DFT results

ZrLa2MgO [P4/mmm] was studied in DFT-r2SCAN, where its N(E) within ~0.4 eV of EF equals 0.917 states/eV per atom and its largest normal-mode wavenumber at the simulation cell's Brillouin-zone center equals 488.5 cm⁻¹.
Within GW (G0W0@r2SCAN), Y2Sc2AlN5 [R3m] is found to have a calculated min. direct gap of 1.802 eV.
Within r2SCAN-L, GaAlIn2N3As [Pm] is found to have a N(E) within ~0.4 eV of EF of 0.111 states/eV per atom.
Within rVV10, SnHfS3Se [Cm] (remark: doubtful: it relaxed to a cell whose proportions differ from the given one's by over 8%) is found to have an enthalpy of formation of -1.0 eV per atom.
Within PET-OMat-S (machine-learned potential), MgAg2Zn3 [P6/mmm] is found to have a volume of 18 Å3/atom.
tetragonal manganese mononitride (under biaxial strain of +2.4% in the (001) plane) was studied in DFT-HSE06, where its volume equals 10 Å3/atom.
YAl2InO6 [R-3] was studied in DFT-PBEsol, where its calculated min. direct gap equals 3.893 eV.
Lu2InGaN4 [Amm2] was studied in DFT-r2SCAN (remark: without LO-TO splitting), where its maximum zone-center phonon frequency (no LO-TO splitting) equals 618 cm⁻¹.
Within DFT-HSE06, Pb5S3Se2 [R-3m] (-4.5% uniaxial strain along [0001], other dimensions held) is found to have a calculated min. direct gap of 0.585 eV, an elastic strain energy of 14.75 meV atom⁻¹ and a uniaxial stress σ (positive in tension) of -3.846 GPa.
Hg3SSeTe [Imm2] was studied in PET-OMat-S (machine-learned potential), where its enthalpy of formation equals -0.1 eV per atom.
Within r2SCAN+SOC, B2Ga4As3Sb3 [P3m1] (remark: doubtful: it includes the strain energy of another functional's geometry) is found to have an enthalpy of formation of 0.1 eV per atom.
Within HSE12s, wurtzite magnesium telluride (remark: without LO-TO splitting) is found to have a maximum zone-center phonon frequency (no LO-TO splitting) of 266 cm⁻¹.